Computed values

Ta4Pt5Ge5 (I-4) by DFT (r2SCAN) => volume 19 Å³ per atom
Sc9Bi5O5 (C2/m) by r2SCAN+rVV10 => magnetic moment 0.0 μB per atom
GdSnI8O23Cl (P1) by r2SCAN+rVV10 (remark: the magnetic order is undecided) => largest atomic moment 6.86 μB, magnetisation 0.15 T, lead of parallel spins over the best other order 0.0 meV per magnetic atom
CsCuMgTe2 (I-4m2) by DFT (r2SCAN) => density 4.97 g/cm³, energy above competing phases 13 meV/atom, cohesive energy 3.07 eV/atom
FeCo4Ga (C2/m) by DFT (r2SCAN) => volume 11 Å³ per atom
LiAlGeSiN4 (Pc) by DFT (r2SCAN) => volume 10 Å³ per atom
Cs4PtSn9 (P2/c) by r2SCAN+rVV10 => volume 44 Å³ per atom
Ni6GeAsP (P-62c) by DFT (r2SCAN) => magnetic moment 0.0 μB per atom
Zn3Al2Sn3As8 (I-43m) by hybrid DFT (HSE06) => calculated least direct gap 0.92 eV
Sr2SnSe5 (P21212) by r2SCAN+rVV10 => formation energy -1.4 eV per atom
Al2(CN2)3 (Imm2) by DFT (r2SCAN) => calculated least direct gap 3.66 eV
TaW2MoTcO15 (P-1) by DFT (r2SCAN) => volume 14 Å³ per atom
NaNb4C2N3 (0001) (R-3m) by the study of adsorption in HSE06+D4 (starting from r2SCAN's structures) => adsorption energy of H by HSE06+D4 -0.69 eV, adsorption energy of Cl by HSE06+D4 -2.00 eV, adsorption energy of H less that of Cl by HSE06+D4 1.31 eV
half-Heusler TiPtSn by r2SCAN+rVV10 => bulk modulus 156 GPa
Co4GeB (001) (Pnma) by DFT (r2SCAN) => surface energy 1.5 J/m²
Ag2Nb2MoO8F2 (Aem2) by r2SCAN+rVV10 => formation energy -2.2 eV per atom